hydrogen-passivated Si₀.₅Ge₀.₅(100)-2×1 surface with a single H bonded to every dimer atom, etch step (*Si)Ge(OH)3 + H2O(g) → *SiH + Ge(OH)4(g) (H2O breaking the last Ge-Si back bond; once the site has reacted with 2 H2O), Ge site, reactant r(Ge-O) = 1.78, 1.79, 1.80 Å and r(Ge-Si) = 2.39 Å, rupture of the 2.39 Å bond, A_cell = 1.22 nm² | r2SCAN+rVV10 (remark: its k-points omit Γ, so the gap may be too wide; one random arrangement of the alloy) | highest occupied level of the slab relative to the vacuum level before reaction: -5.00 eV | vacuum-aligned LUMO level of the starting slab: -3.21 eV